Simulation summary

| crystal | space group | case | functional | remark | result |
|---|---|---|---|---|---|
| Cd2Ge2As3P | C2, #5 | Cd vacancy defect (Vac(Cd)) | HSE | further charges may be stable | (2+/0) level relative to the valence band maximum 0.07 eV; (2+/0) level's depth below the conduction band minimum 0.74 eV; (0/2-) level relative to the valence band maximum 0.11 eV; (0/2-) level's depth below the conduction band minimum 0.70 eV |
| BaMg3TiN4 | Cm | Dy on Ba's site | HSE | further charges may be stable; 4f levels left out | (1+/0) level relative to the valence band maximum 2.86 eV; (1+/0) level's depth below the conduction band minimum 0.46 eV |
| monoclinic HfO2 | P21/c, #14 | Al-for-Hf substitution paired with a Ta-for-Hf substitution (Al(Hf)–Ta(Hf)) | HSE | the host may rearrange around Al_Hf–Ta_Hf(+2) | (2+/1+) level relative to the valence band maximum 0.23 eV; (2+/1+) level's depth below the conduction band minimum 5.46 eV |
| CsOH·2H2O | Pca21, #29 | Sr-for-Cs substitution (Sr(Cs)), 4a (0.15, 0.4, 0.39) | HSE | - | (1+/0) level relative to the valence band maximum 6.02 eV; (1+/0) level's depth below the conduction band minimum 0.41 eV; (0/1-) level relative to the valence band maximum 6.17 eV; (0/1-) level's depth below the conduction band minimum 0.26 eV |
| Bi6HfO8(PO4)2 | C2, #5 | N-for-O substitution (N(O)), 2b (0, 0.76, 0.5) | HSE | further charges may be stable | (3+/1-) level relative to the valence band maximum 1.64 eV; (3+/1-) level's depth below the conduction band minimum 2.47 eV |
| Bi10O12(SeO4)3 | C2 | interstitial O | r²SCAN with HSE06 band edges | further charges may be stable | (1+/0) level relative to the valence band maximum 0.95 eV; (1+/0) level's depth below the conduction band minimum 2.96 eV; (0/2-) level relative to the valence band maximum 1.48 eV; (0/2-) level's depth below the conduction band minimum 2.43 eV |
| beta-V2O5 | P21/m | O vacancy, site 2e at 0.68 0.25 0.0 | r²SCAN+rVV10 with HSE06 band edges | further charges may be stable | (2+/1+) level relative to the valence band maximum 2.12 eV; (2+/1+) level's depth below the conduction band minimum 0.77 eV |
| hexagonal La2O3 | P-3m1 | Ta on La's site | HSE | further charges may be stable | (3-/4-) level relative to the valence band maximum 4.88 eV; (3-/4-) level's depth below the conduction band minimum 0.40 eV |
| CsRb2CdH5 (cesium rubidium cadmium hydride) | I4/mcm, #140 | interstitial Cd (Cd(i)) | DD-RSH-CAM | - | (2+/0) level relative to the valence band maximum 3.00 eV; (2+/0) level's depth below the conduction band minimum 2.28 eV; (0/1-) level relative to the valence band maximum 4.12 eV; (0/1-) level's depth below the conduction band minimum 1.15 eV; (1-/2-) level relative to the valence band maximum 4.29 eV; (1-/2-) level's depth below the conduction band minimum 0.99 eV |
| hexagonal perovskite Ba5Ta4O15 | - | Mo-for-Ta substitution (Mo(Ta)), 2c site (0, 0, 0.31) | r²SCAN with HSE06 band edges | - | (1+/0) level relative to the valence band maximum 3.54 eV; (1+/0) level's depth below the conduction band minimum 0.98 eV; (0/1-) level relative to the valence band maximum 4.14 eV; (0/1-) level's depth below the conduction band minimum 0.39 eV |
| Rb2Li14Pb3O14 (rubidium lithium lead oxide) | Immm, #71 | F-for-O substitution (F(O)), Wyckoff position 8m (0.29, 0, 0.25) | HSE | further charges may be stable | (1+/0) level relative to the valence band maximum 2.81 eV; (1+/0) level's depth below the conduction band minimum 0.61 eV; (0/1-) level relative to the valence band maximum 2.93 eV; (0/1-) level's depth below the conduction band minimum 0.50 eV |
| Cu2MgSiTeSe3 | Cm, #8 | F-for-Se substitution (F(Se)), 2a (0.89, 0, 0.74) | DD-RSH-CAM | - | (1+/1-) level relative to the valence band maximum 1.48 eV; (1+/1-) level's depth below the conduction band minimum 0.79 eV |
| AgZn2AlSe4 (silver zinc aluminum selenide) | I-42m, #121 | Al vacancy defect (Vac(Al)) | HSE | further charges may be stable | (2-/3-) level relative to the valence band maximum 1.73 eV; (2-/3-) level's depth below the conduction band minimum 0.48 eV |
| ordered Hg0.5Zn0.5Te | P-4m2, #115 | H in an interstitial position (H(i)) | DD-RSH-CAM | - | (1+/1-) level relative to the valence band maximum 1.10 eV; (1+/1-) level's depth below the conduction band minimum 0.16 eV |
| Nb2O5 (niobium oxide) | P1, #1 | O vacancy defect (Vac(O)), 1a (0.86, 0.31, 0.41) | DD-RSH-CAM | further charges may be stable | (2+/1+) level relative to the valence band maximum 2.84 eV; (2+/1+) level's depth below the conduction band minimum 1.18 eV |
| α-quartz SiO2 | P3221 | vacancy of O next to a vacancy of O | PBE0 | at or just beyond a band edge in HSE06 | (1-/2-) level relative to the valence band maximum 8.31 eV; (1-/2-) level's depth below the conduction band minimum 0.23 eV |
| Sr7Hf(BO3)6 | R-3, #148 | Al-for-Hf substitution (Al(Hf)) | r²SCAN with HSE06 band edges | further charges may be stable | (0/1-) level relative to the valence band maximum 1.69 eV; (0/1-) level's depth below the conduction band minimum 4.44 eV |
| ZnTe | F-43m | Te on Zn's site | HSE | - | (1-/2-) level relative to the valence band maximum 1.52 eV; (1-/2-) level's depth below the conduction band minimum 0.80 eV |
| ordered Hf0.5Zr0.5O2 | Pc, #7 | Si-for-Hf substitution paired with a Ta-for-Hf substitution (Si(Hf)–Ta(Hf)), ordered arrangement of the alloy atoms | PBE0 | some electrons of Si_Hf–Ta_Hf(-2) may be the host's own; some electrons of Si_Hf–Ta_Hf(-4) may be the host's own; Si_Hf–Ta_Hf(-4) may not be converged | (2-/4-) level relative to the valence band maximum 5.72 eV |
| DyBi2O4I | P4/mmm | N on O's site | r²SCAN with HSE06 band edges | 4f levels left out | (3+/2+) level relative to the valence band maximum 0.40 eV; (3+/2+) level's depth below the conduction band minimum 1.77 eV; (0/1-) level relative to the valence band maximum 0.92 eV; (0/1-) level's depth below the conduction band minimum 1.25 eV |
| ordered In0.25Al0.75P | P-43m, #215 | Mg-for-In substitution (Mg(In)) | r²SCAN with HSE06 band edges | - | (0/1-) level relative to the valence band maximum 0.14 eV; (0/1-) level's depth below the conduction band minimum 2.27 eV |
| La3CuSnSe7 (lanthanum copper tin selenide) | P63, #173 | Zr-for-La substitution (Zr(La)) | HSE | - | (1+/0) level relative to the valence band maximum 1.67 eV; (1+/0) level's depth below the conduction band minimum 0.51 eV; (0/1-) level relative to the valence band maximum 1.92 eV; (0/1-) level's depth below the conduction band minimum 0.26 eV |
| β-Ga2O3 | - | Sn-for-Ga substitution paired with interstitial O (Sn(Ga)–O(i)) | r²SCAN | Sn_Ga–O_i(+1) is lower with its parts further apart | (2+/1+) level relative to the valence band maximum 0.28 eV; (1+/1-) level relative to the valence band maximum 1.68 eV |
| BaTi5O11 (barium titanium oxide) | P21/c, #14 | interstitial O (O(i)) | r²SCAN with HSE06 band edges | further charges may be stable | (4+/3+) level relative to the valence band maximum 0.84 eV; (4+/3+) level's depth below the conduction band minimum 3.45 eV; (3+/0) level relative to the valence band maximum 1.32 eV; (3+/0) level's depth below the conduction band minimum 2.97 eV; (0/2-) level relative to the valence band maximum 2.63 eV; (0/2-) level's depth below the conduction band minimum 1.65 eV |
| Mg2C3 | C2/m | C vacancy, site 2a at 0 0 0 | HSE | further charges may be stable | (1-/2-) level relative to the valence band maximum 1.89 eV; (1-/2-) level's depth below the conduction band minimum 0.41 eV |
| Cs2UO2(P2O7) | Pmmn, #59 | interstitial Cs (Cs(i)) | r²SCAN with HSE06 band edges | further charges may be stable | (1+/0) level relative to the valence band maximum 3.01 eV; (1+/0) level's depth below the conduction band minimum 1.34 eV |
| Pr2O2Te | I4/mmm, #139 | O on the Te site (O(Te)) | DD-RSH-CAM | 4f levels left out | (2+/0) level relative to the valence band maximum 0.84 eV; (2+/0) level's depth below the conduction band minimum 1.83 eV |
| Sb2TeSe2 | R3m, #160 | Sn-for-Sb substitution (Sn(Sb)), 3a (0, 0, 0.21) | r²SCAN+rVV10 with HSE06 band edges | - | (0/1-) level relative to the valence band maximum 0.00 eV; (0/1-) level's depth below the conduction band minimum 0.64 eV |
| K2Sn(NH2)6 | R-3, #148 | K vacancy defect (Vac(K)) | r²SCAN with HSE06 band edges | further charges may be stable | (0/1-) level relative to the valence band maximum 1.77 eV; (0/1-) level's depth below the conduction band minimum 2.07 eV |
| CdGa4As4Se | R3m, #160 | Sm-for-Cd substitution (Sm(Cd)) | HSE | 4f levels left out | (1+/0) level relative to the valence band maximum 1.11 eV; (1+/0) level's depth below the conduction band minimum 0.00 eV |
| beta-Sr2SiO4 | P21/c, #14 | H in an interstitial position (H(i)) | r²SCAN with HSE06 band edges | - | (1+/1-) level relative to the valence band maximum 4.22 eV; (1+/1-) level's depth below the conduction band minimum 2.12 eV |
| scheelite HfGeO4 | - | F-for-O substitution (F(O)) | HSE | - | (1+/1-) level relative to the valence band maximum 4.66 eV; (1+/1-) level's depth below the conduction band minimum 1.59 eV |